When the gas-phase reaction HfCl3(OEt) → HfCl3(OH) + C2H4 is calculated with transition-state theory on ωB97M-V//PBE0-D3(BJ) (remark: not checked against measurements), the log10(k∞/s⁻¹) at 200 °C is -15.2, the log10(k∞/s⁻¹) at 300 °C is -10.1 and the log10(k∞/s⁻¹) at 400 °C is -6.5.
We ran HSE06 on r2SCAN geometries on an extra La atom in organosilicate glass (SiCOH) with two methyl groups to three Si (charge +1, Fermi level at mid-gap, mean over cells' lowest sites) (remark: not checked against measurements; the glass is a bond-switching model) and found that its E_sol (ref. free La atom) is -4.84 eV.